Crystal	Space group	Case	Method	Remark	Result
aqueous cleavage of the Si-O bond of Si(OSi(OH)3)2F-OSi(OH)3 (a cluster model of SiO2) by water	-	+3 explicit H2O, pure H2O, associative	ωB97M-V/C-PCM//B3LYP-D4	this method missed its lab check	Gibbs energy of activation at 25 °C taken as the largest increase from the reactants or any preceding minimum 64.5 kJ/mol; log10 of the pseudo-first-order Eyring rate constant per bond in s⁻¹ at 25 °C in pure water 1.5
LaF3 surface with (0001) orientation	-	reaction La(NMe2)2* + F* → La vacancy + LaF(NMe2)2(g) at a top La atom (originally bonded to 9 F), 1.33 nm² surface cell	rev-vdW-DF2//r2SCAN+rVV10	not checked against measurements; a state may be metastable	energy required for desorption of the etch product 4.83 eV
hydrogen interstitial (H_i) in amorphous In-Ga oxide with In:Ga = 1:1	-	N = 180 atoms, sample 4	HSE06 (relaxed in HSE06) + transition-state theory with r2SCAN prefactors	a learned potential made the glass; the activation energy is too high, to judge by measurements; the highest saddle's energy is only estimated	log D (base 10, D in cm²/s) for the +1 charge state at 100 °C -18.5; log D (base 10, D in cm²/s) for the +1 charge state at 200 °C -14.8; log D (base 10, D in cm²/s) for the +1 charge state at 300 °C -12.4; log D (base 10, D in cm²/s) for the +1 charge state at 400 °C -10.8
a Si dangling bond (backed by two C and one N) near the interface of nitrided SiO2 on 4H-SiC(11-20)	-	0.6 Å into the 4H-SiC from interface 2, total charge +1, reaction: Si-H + H on an anion → bare Si + H2	HISS	one path at one site in one model; the reactants have a lower arrangement; the same calculation in HSE06 missed its lab check	energy of the initial state relative to the neutral dangling bond alone, H2 in the gas and a hole at the valence edge of 4H-SiC -2.21 eV
amorphous indium gallium zinc oxide (In:Ga:Zn = 1:3:6 in atomic ratio) with interstitial oxygen	-	at a site where it rests at charge 0 as a peroxide ion, with O bonded to Zn at 1.97 Å, In at 2.19 Å, and O bonded to Ga at 1.86 Å, Zn at 2.13 Å, Zn at 2.23 Å	r2SCAN meta-GGA	a learned potential made the glass; not checked against measurements, and a related check on crystals missed; one site in one model	trap level Et − Ev (0/2−) 0.41 eV
θ-CuAl2 (-5 -3 4)/(-3 2 1) asymmetric 31° grain boundary doped with interstitial carbon	-	number 31 of 95 candidate sites, most stable first, ranked by a machine-learned force field, solute areal density 0.91 nm⁻²	r2SCAN + Landauer transport	this method missed its lab check on pure metals' clean boundaries	solute-induced increase in specific grain boundary resistance 0.138 fΩ m²; AR 1.14 fΩ m²; mean electron reflectivity seen from the (-5 -3 4) grain 52.6 %; mean electron reflectivity seen from the (-3 2 1) grain 51.1 %; areal Landauer conductance 0.4560 ×10¹⁵ S/m²
rutile germanium oxide	No. 136	nitrogen incorporated on the oxygen sublattice, -1 charge state, 1 × 10²⁰ defects per cm³, at 300 K within the relaxation time approximation, excluding scattering by free carriers	r2SCAN + T-matrix and Boltzmann transport	this method missed its lab check on dopants that give free carriers; the defect's scattering is probably a little low	frequency below which phonons carry 50% of the heat 4.0 THz; phonon MFP at 50% thermal conductivity accumulation 74 nm
gaseous [AlH2(NEtMe)]2	-	-	PBE0-D3(BJ)	-	R(Al-H), central atom-ligand 1.593 Å; R(Al-N), central atom-ligand 1.961 Å; intrinsic atomic orbital charge on the central Al 0.75 e; net Bader charge on the Al center 2.33 e; spacing between the two central atoms 2.763 Å
MoSi2	I4/mmm	free-standing 1.81 nm thick (110) film, 8 atomic layers, 300 K, current along [1-10]	PBEsol on rescaled r2SCAN geometries	not checked against measurements	G_ball/W (ΔEF = -0.2 eV) 5.07 G₀/nm; G_ball/W (ΔEF = -0.1 eV) 4.38 G₀/nm; G_ball/W (ΔEF = +0.1 eV) 9.42 G₀/nm; G_ball/W (ΔEF = +0.2 eV) 9.81 G₀/nm
hydroxylated monoclinic HfO2(-111), with 2.3 terminal OH and 2.3 bridging OH per nm²	-	Hf atom (bonded to O and 11 C, and to O of the surface) of intact adsorbed Hf(MeCp)2Me(OMe), coverage 0.76 per nm²	HSE06 ΔSCF on r2SCAN+rVV10 geometries	not checked against measurements; less sure for a transition metal in a compound	core-level Hf 4f7/2 binding-energy shift (relative to Hf bonded to O and 11 C in gaseous Hf(MeCp)2Me(OMe)) 0.28 eV
gas-phase dissociative ionization e⁻ + AlCl2(NHMe) → AlCl(NHMe) + Cl⁺ + 2 e⁻	-	-	PBE0-D3(BJ)//ωB97X-D3(BJ)	not checked against measurements	thermochemical reaction threshold ΔE(0 K) 17.93 eV
the gas-phase dissociative electron attachment e⁻ + SbHBr → SbBr⁻ + H	-	-	CCSD(T)//ωB97X-D3(BJ)	not checked against measurements	thermochemical reaction threshold ΔE(0 K) 0.88 eV
amorphous SiOCN with 11% H (modelled as Si40O40N18C10H14)	-	one Kr atom, at one cell's bottleneck, in a ring of 8 Si, 1 C, 2 N and 5 O atoms, centred 2.12 Å from the nearest atom of the undisturbed glass, closest contact Kr to H 2.40 Å	r2SCAN on r2SCAN+rVV10 geometries	not checked against measurements; the glass is a bond-switching model	permeation barrier (highest point on the lowest-barrier path through the glass, relative to the free gas) 1.11 eV; Ea for diffusion (highest transition state on the easiest route through the glass vs. the most stable site) 1.11 eV
gallium(III) nitride	No. 186	Y substituting for Ga at a prismatic stacking fault (PSF) on (11-20), R = 1/2[1-101], q = 0	PBEsol on r2SCAN geometries	not checked against measurements	segregation energy at the site closest to the fault plane (negative = bound) -0.309 eV
magnesia	-	manganese incorporated on the magnesium sublattice, neutral charge state, spin moment 5 μB, defect density 1×10²⁰ cm⁻³	PBEsol (partly with r2SCAN force constants) + T-matrix and Boltzmann transport	the same calculation in r2SCAN missed its lab check; leaves out scattering by the defect's spin or reorientation	lattice contribution to the thermal conductivity at 200 K 69.1 W m⁻¹ K⁻¹; lattice contribution to the thermal conductivity at 400 K 34.4 W m⁻¹ K⁻¹; lattice contribution to the thermal conductivity at 600 K 22.0 W m⁻¹ K⁻¹
hydroxylated m-ZrO2(-111) surface (4.5 bridging OH/nm²)	-	reaction Hf(MeCp)2Me(OMe) → Hf(MeCp)2(OMe)* + Me* (Hf(MeCp)2Me(OMe) = methoxo(methyl)bis(methylcyclopentadienyl)hafnium), cell footprint 1.33 nm², gas pressure set to 10 Pa	transition-state theory on ωB97M-V//r2SCAN+rVV10	r2SCAN+rVV10 missed its lab check on sticking probabilities; includes a rearrangement of the surface; with estimated vibrations	log10 k_fwd (k_fwd in s⁻¹, adsorbed reactant) at 250 °C 3.2
amorphous SiCN:H with a hydrogen content of 39 at.% (simulation cell Si36N22C28H54)	-	reaction Si-N + HF → Si-F + H-N of one molecule with one Si-N bond, at one 1.77 Å bond picked for a low transition state, with the attacked Si bonded to 1 H and 3 N, and the leaving N to 1 H and 2 Si at angles of 114° and 126° to the bond	r2SCAN+rVV10	this method missed its lab check on reaction energies; the glass is a bond-switching model	ΔrE relative to the infinitely separated molecule and glass, negative if exoergic -1.15 eV
gas-phase dissociative ionization e⁻ + AlMe(O2CH) → AlMe⁺ + O2CH + 2 e⁻	-	-	B2GP-PLYP-D3(BJ)//ωB97X-D3(BJ)	not checked against measurements	thermochemical reaction threshold ΔE(0 K) 12.03 eV
initially bare TiN(100), then modified (added F: 8.4 per nm²)	-	recoil ejection of F from the surface, kick along the outward normal to the F atom, which has 1 F-Ti bond to the surface and is outermost, 0.71 nm² cell at 0 K	r2SCAN+rVV10 on r2SCAN geometries	not checked against measurements	frozen-geometry removal energy E_rem of neutral F 5.86 eV
gaseous ClNO	-	name: nitrosyl chloride	binary-encounter-Bethe (BEB) theory on Hartree-Fock orbitals with an ωB97M-V threshold	not checked against measurements	maximum total electron-impact ionization cross section 5.88 Å²; electron energy at the peak of the ionisation cross section 82 eV
Mo(C6H6)(CO)2 adsorbed on Mo(110) precovered with 11.4 O per nm²	-	1.75 nm² cell	optB88-vdW//rev-vdW-DF2	the same calculation in rev-vdW-DF2 missed its lab check on clean surfaces; the layer rearranges into a higher form than its reference, and a lower one may exist; the layer has a lower arrangement that the search missed	reaction energy to form it from solid molybdenum and gaseous CH4, H2O and H2 7.69 eV; shift in adsorption energy vs. the clean surface (positive if weaker) 1.84 eV
monoanion [MoO3(OH)]⁻ in water solution	-	four-coordinate tetrahedral, total spin 0	B3LYP-D4/C-PCM with no outer waters	-	highest ν_harm 3765 1/cm
TiB2	P6/mmm	H migration by the interstitial mechanism, no tunneling, in the slowest direction, along [001]	r2SCAN+rVV10 + harmonic transition-state theory on rescaled r2SCAN geometries and vibrations	not checked against measurements	log10 diffusivity (m²/s, T = 100 °C) -27.5; log10 diffusivity (m²/s, T = 400 °C) -17.8; log10 diffusivity (m²/s, T = 800 °C) -13.4; activation energy for diffusion from the Arrhenius slope at 400 °C 1.61 eV; log₁₀[D₀/(m² s⁻¹)] at 400 °C -5.8
a-In–Ga–Zn–O with cation ratio In:Ga:Zn = 1:1:4	-	Zn atom (with a share of the trapped electrons; neighbours O at 1.89, 2.02 and 2.06 Å; nearest metal Ga at 2.35 Å; 2.35 Å from the defect) at interstitial H (charge -1; as a hydroxyl; nearest metals Zn at 2.3 Å, In at 2.6 Å, Ga at 2.7 Å, In at 2.8 Å and Ga at 2.8 Å)	r2SCAN meta-GGA	such values missed their lab check; a learned potential made the glass; it may ionize in a larger cell; metals trap two of the electrons, and in HSE06 such forms are almost never as stable as charge +1	C_Q (e²qQ/h) of ⁶⁷Zn -28.4 MHz; asymmetry parameter η of the electric field gradient tensor 0.33